Calculated properties

r2SCAN+D3(BJ) predicts that a Sr atom occupying a Ta lattice site in 2H-TaSe2 (1 out of 8) has a ΔE_sub of 1.55 eV. SCAN+rVV10 gives a Cr atom occupying a Mn lattice site in MnGaGe (manganese gallium germanide) (P4/nmm) (1 out of 8) (remark: doubtful: it includes the strain energy of another functional's geometry) a ΔE_sub of -0.08 eV. PET-MAD-S 1.6 (machine-learned potential) predicts that a Sn atom occupying a Ga lattice site in GaAl2P3 (gallium aluminum phosphide) (P31m) (1 out of 6) has a ΔE_sub of 0.96 eV. optB88-vdW gives Ir substituting for Os in Li4OsH6 (R-3c) (1 in 4) (remark: doubtful: it includes the strain energy of another functional's geometry) a ΔE_sub of 0.41 eV. MACE-MPA-0 (machine-learned potential) gives a Hf atom occupying a Ti lattice site in TiSi2C3 (P3m1) (1 out of 9) a ΔE_sub of 0.46 eV. MACE-MPA-0 (machine-learned potential) gives Al substituting for In in Yb2InGe2 (P4/mbm) (1 in 6) a ΔE_sub of 0.09 eV. r2SCAN+D3(BJ)-ATM+SOC gives a Mo atom occupying a Ti lattice site (site 2 of 2) in Ti3C2N (C2/m) (1 out of 15) (remark: doubtful: it includes the strain energy of another functional's geometry) a ΔE_sub of 2.35 eV. GGA-PBEsol predicts that a Co atom occupying a Pd lattice site in merenskyite (PdTe2) (1 out of 9) has a ΔE_sub of 0.41 eV. GGA-PBEsol gives a Re atom occupying a Bi lattice site (site 1 of 2) in rhombohedral BaBiO3 (R-3) (1 out of 6) a ΔE_sub of -3.83 eV. HSE predicts that Au substituting for Zn in Ba2Zn2AsSbF2 (P4mm) (1 in 8) (remark: doubtful: it includes the strain energy of another functional's geometry) has a ΔE_sub of 0.63 eV. r²SCAN gives a Si atom occupying an Al lattice site (3-fold site) in La3Al2I2 (lanthanum aluminum iodide) (P-1) (1 out of 8) a ΔE_sub of -0.68 eV. GGA-PBEsol predicts that a Bi atom occupying a Te lattice site (next to 4 Pb and 2 Sn) in Pb3SnSe2Te2 (P1) (1 out of 8) has a ΔE_sub of 1.29 eV. GGA-PBEsol predicts that a Pt atom occupying an In lattice site in In2Ge2O7 (Fd-3m) (1 out of 8) has a ΔE_sub of 4.23 eV. PET-OMat-S (machine-learned potential) predicts that a Ge atom occupying an Al lattice site in Ti2VIr2CoAl2 (P-4m2) (1 out of 8) has a ΔE_sub of 0.72 eV. DFT-LDA gives a Ga atom occupying a Zn lattice site (site 3 of 3) in SrZn11 intermetallic (I4_1/amd) (1 out of 22) (remark: doubtful: it includes the strain energy of another functional's geometry) a ΔE_sub of -0.21 eV. HSE predicts that a Cu atom occupying a Mg lattice site (11-fold site) in Mg3Pt2Sn2 intermetallic (P6_3/mmc) (1 out of 18) (remark: doubtful: it includes the strain energy of another functional's geometry) has a ΔE_sub of 0.37 eV.